Computed values

HSE06 predicts that the Cl–C complex (Cl$_\text{O}$–C$_\text{O}$) in monoclinic zirconia (charge 0, spin 1/2, on the O site with 4 Zr at a mean 2.21 Å and the O site with 3 Zr at a mean 2.09 Å, about C1 symmetry, nucleus: Zr with 6 O at 2.09 to 2.23 Å, 1 C at 2.27 Å and 1 Cl at 3.24 Å, 2.27 Å from the atom with the most spin) (remark: this charge is never the stable one; the isotropic part is numerically unsure by about 3 MHz; the isotropic part lacks core polarization) has a ⁹¹Zr isotropic hyperfine coupling constant of 7.82 MHz.